Calculated properties

GGA-PBEsol run on CuPdPtHf (I-4m2, no. 119) finished: density of states N(E) averaged over approximately EF ± 0.2 eV = 0.358 states/eV per atom, average Fermi velocity = 5.578 10⁵ m/s, arithmetic mean of the Voigt and Reuss shear moduli = 78.94 GPa, polycrystalline Young's modulus (Hill) = 209.8 GPa, stiffness matrix element C11 = 259.4 GPa, stiffness matrix element C12 = 177.5 GPa
r²SCAN run on B4P2AsSb (Pmm2, no. 25), P = 5 GPa finished: maximum first-shell bond length around phosphorus = 1.997 Å, ΔV/V = -3.232 %